DFT results

r2SCAN-L gives a slab model of the (112̄0) surface of Co₂NiSi₃ (~8 Å thick ({110} of the parent cubic lattice), outermost Co replaced by Pd) a vacuum work function of 4.7 eV.